Relaxed structures from a DFT study of a free-standing (101) film of 6 cation layers cut from rutile (P42/mnm) TiO2; 2×1 cell, with 3 H2O taken up on each face per 50 Å² cell

They can include metastable forms, forms that only their symmetry keeps from distorting, and reference structures, such as a clean host or a free molecule. Many lattices were held, and may come from another functional. Learned potentials proposed many of the starting structures, and made any amorphous part.

A film (12 H, 54 O and 24 Ti atoms), relaxed in r2SCAN+rVV10:
90
Lattice="9.1678 0 0 0 5.4515 0 0 0 31" pbc="T T F"
H 5.182 3.321 6.991
H 1.14 1.766 7.196
H 1.048 4.511 7.171
O 0.975 2.637 7.598
O 5.637 2.683 7.552
O 1.22 5.375 7.584
H 6.538 3.064 7.781
H 8.843 0.467 8.076
H 2.476 3.158 8.116
O 8.137 0.993 8.534
O 3.21 3.692 8.529
O 7.731 3.802 8.54
O 3.644 1.025 8.587
Ti 9.05 2.673 9.15
Ti 2.314 5.363 9.133
Ti 4.529 2.398 9.365
Ti 6.949 5.194 9.555
O 1.353 1.345 10.045
O 6.003 1.365 10.019
O 0.869 4.073 10.03
O 5.438 4.122 10.021
O 3.694 2.548 11.034
O 8.249 2.58 11.013
O 3.143 5.274 11.008
O 7.769 5.292 11.112
Ti 2.208 1.352 11.703
Ti 4.522 4.202 11.739
Ti 0.099 4.026 11.751
Ti 6.855 1.518 11.858
O 0.887 0.215 12.535
O 5.445 0.252 12.513
O 1.402 2.938 12.531
O 5.969 2.99 12.543
O 3.178 1.436 13.508
O 7.755 1.448 13.506
O 3.678 4.173 13.502
O 8.279 4.153 13.516
Ti 9.153 0.222 14.235
Ti 4.56 0.272 14.261
Ti 2.356 2.939 14.288
Ti 6.876 3.061 14.304
O 0.885 1.826 15.003
O 5.476 1.835 15.017
O 1.39 4.552 15.016
O 5.975 4.566 15.016
O 3.685 0.324 15.988
O 8.264 0.313 15.988
O 3.181 3.044 15.992
O 7.76 3.046 15.998
Ti 0.005 1.838 16.685
Ti 4.642 1.919 16.733
Ti 2.266 4.663 16.708
Ti 6.866 4.602 16.807
O 1.402 0.721 17.486
O 5.969 0.705 17.511
O 0.88 3.425 17.497
O 5.466 3.44 17.496
O 3.693 1.936 18.475
O 8.262 1.884 18.467
O 7.738 4.627 18.495
O 3.176 4.659 18.465
Ti 2.389 0.826 19.233
Ti 0 3.339 19.154
Ti 6.813 0.701 19.289
Ti 4.481 3.543 19.293
O 0.892 5.034 19.893
O 1.377 2.294 19.99
O 5.986 2.328 19.975
O 5.435 5.051 19.996
O 3.158 0.799 20.968
O 7.725 0.751 20.99
O 3.641 3.531 20.962
O 8.292 3.509 20.987
Ti 0.075 5.129 21.452
Ti 6.818 2.488 21.649
Ti 2.183 2.197 21.846
Ti 4.6 4.967 21.871
O 5.931 3.855 22.427
O 0.855 1.073 22.457
O 5.499 1.185 22.476
O 1.256 3.879 22.47
H 4.765 1.717 22.892
H 1.962 4.404 22.93
H 8.833 1.812 23.215
O 3.265 2.238 23.406
O 3.508 4.953 23.42
O 7.932 2.19 23.452
H 3.335 0.365 23.835
H 3.429 3.11 23.808
H 7.48 1.545 24.009

A film (12 H, 54 O and 24 Ti atoms), relaxed in r2SCAN+rVV10:
90
Lattice="9.1678 0 0 0 5.4515 0 0 0 31" pbc="T T F"
H 5.187 3.319 7.01
H 1.146 1.767 7.214
H 1.054 4.51 7.19
O 0.981 2.637 7.618
O 5.642 2.682 7.572
O 1.226 5.375 7.602
H 6.543 3.063 7.801
H 8.85 0.467 8.095
H 2.481 3.158 8.135
O 3.216 3.692 8.549
O 3.649 1.024 8.606
O 8.143 0.992 8.553
O 7.737 3.801 8.559
Ti 9.055 2.673 9.17
Ti 2.319 5.363 9.151
Ti 4.534 2.398 9.386
Ti 6.955 5.193 9.574
O 6.009 1.364 10.038
O 0.874 4.073 10.05
O 5.444 4.122 10.041
O 1.359 1.344 10.065
O 8.254 2.58 11.033
O 3.149 5.273 11.028
O 3.7 2.548 11.054
O 7.774 5.292 11.131
Ti 2.213 1.35 11.723
Ti 0.104 4.026 11.771
Ti 4.529 4.204 11.758
Ti 6.858 1.516 11.877
O 5.449 0.252 12.533
O 0.892 0.214 12.555
O 1.408 2.937 12.55
O 5.975 2.99 12.563
O 3.182 1.434 13.529
O 7.76 1.447 13.525
O 3.684 4.171 13.522
O 8.285 4.151 13.536
Ti 9.155 0.22 14.256
Ti 4.561 0.267 14.287
Ti 2.361 2.938 14.304
Ti 6.878 3.057 14.323
O 0.89 1.826 15.022
O 5.482 1.833 15.039
O 1.396 4.552 15.036
O 5.98 4.564 15.034
O 3.691 0.322 16.01
O 8.268 0.314 16.007
O 3.186 3.041 16.012
O 7.765 3.046 16.019
Ti 0.017 1.844 16.704
Ti 2.26 4.654 16.732
Ti 4.64 1.919 16.75
Ti 6.877 4.6 16.825
O 1.409 0.718 17.505
O 5.974 0.704 17.538
O 0.885 3.423 17.516
O 5.472 3.439 17.516
O 3.7 1.934 18.497
O 8.269 1.879 18.487
O 7.746 4.628 18.509
O 3.186 4.657 18.487
Ti 9.164 3.331 19.189
Ti 6.814 0.7 19.3
Ti 2.396 0.821 19.253
Ti 4.493 3.541 19.308
O 0.899 5.032 19.911
O 1.384 2.293 20.011
O 5.999 2.326 19.991
O 5.451 5.042 20.025
O 3.158 0.787 20.988
O 7.734 0.762 21.027
O 3.654 3.521 20.986
O 8.287 3.521 20.983
Ti 0.076 5.128 21.465
Ti 6.813 2.457 21.679
Ti 2.197 2.185 21.864
Ti 4.617 4.943 21.9
O 0.869 1.068 22.474
O 5.475 1.179 22.454
O 5.961 3.841 22.473
O 1.233 3.867 22.513
H 4.757 1.703 22.906
H 1.941 4.394 22.964
H 8.878 1.84 23.205
O 3.268 2.232 23.431
O 3.519 4.942 23.441
O 7.964 2.179 23.462
H 3.444 3.103 23.831
H 3.358 0.352 23.863
H 8.084 2.974 23.99

A film (12 H, 54 O and 24 Ti atoms), relaxed in r2SCAN+rVV10:
90
Lattice="9.1678 0 0 0 5.4515 0 0 0 30.9" pbc="T T F"
H 5.775 1.901 6.981
H 1.154 1.775 7.14
H 1.068 4.526 7.11
O 0.977 2.644 7.541
O 5.666 2.697 7.509
O 1.229 5.388 7.529
H 6.582 3.031 7.758
H 8.821 0.478 8.008
H 2.466 3.174 8.068
O 3.672 1.039 8.508
O 8.112 1.006 8.458
O 3.184 3.699 8.519
O 7.744 3.807 8.49
Ti 9.064 2.686 9.101
Ti 2.328 5.389 9.071
Ti 4.521 2.432 9.302
Ti 6.95 5.195 9.507
O 1.364 1.356 9.988
O 5.997 1.353 9.988
O 0.866 4.087 9.978
O 5.446 4.113 9.951
O 3.157 5.285 10.946
O 3.705 2.551 10.986
O 8.255 2.582 10.958
O 7.774 5.296 11.061
Ti 2.219 1.353 11.656
Ti 0.103 4.032 11.699
Ti 4.522 4.205 11.696
Ti 6.847 1.526 11.786
O 0.894 0.219 12.48
O 5.45 0.252 12.465
O 1.409 2.941 12.475
O 5.975 2.997 12.489
O 3.681 4.174 13.442
O 3.181 1.437 13.455
O 7.759 1.449 13.452
O 8.285 4.154 13.463
Ti 9.142 0.234 14.177
Ti 4.57 0.275 14.213
Ti 2.353 2.942 14.233
Ti 6.883 3.057 14.247
O 0.889 1.828 14.948
O 5.481 1.834 14.965
O 1.395 4.554 14.961
O 5.978 4.563 14.961
O 3.69 0.324 15.936
O 8.267 0.315 15.933
O 3.186 3.044 15.936
O 7.765 3.047 15.945
Ti 0.016 1.839 16.637
Ti 4.638 1.917 16.68
Ti 2.259 4.656 16.652
Ti 6.875 4.595 16.75
O 1.407 0.72 17.431
O 0.884 3.425 17.442
O 5.47 3.44 17.442
O 5.972 0.705 17.464
O 3.698 1.936 18.423
O 8.268 1.881 18.413
O 7.744 4.63 18.436
O 3.184 4.659 18.413
Ti 9.165 3.336 19.114
Ti 6.812 0.702 19.224
Ti 2.395 0.821 19.181
Ti 4.489 3.544 19.235
O 0.898 5.034 19.837
O 1.383 2.296 19.937
O 5.998 2.328 19.916
O 5.449 5.044 19.951
O 3.158 0.79 20.913
O 3.652 3.523 20.912
O 8.286 3.524 20.91
O 7.733 0.764 20.952
Ti 0.075 5.13 21.392
Ti 6.813 2.459 21.604
Ti 2.196 2.189 21.788
Ti 4.618 4.946 21.826
O 0.868 1.071 22.399
O 5.475 1.181 22.38
O 5.961 3.843 22.398
O 1.232 3.87 22.44
H 4.757 1.706 22.832
H 1.94 4.398 22.89
H 8.877 1.843 23.132
O 3.267 2.235 23.356
O 7.964 2.18 23.388
O 3.517 4.945 23.365
H 3.356 0.356 23.787
H 3.443 3.105 23.756
H 8.081 2.974 23.919
